LaF3(0001) facet, ligand transfer F* + Hacac → acac* + HF, which hands acac to a top La atom (originally bonded to 9 F), 1.33 nm² slab cell; r2SCAN+rVV10 (remark: other bonds change too); transition-state Bader charge of the reacting La atom: 2.38 e; transition-state Bader charge of the reacting F atom: -0.78 e; transition-state Bader charge of the reacting H atom: 0.75 e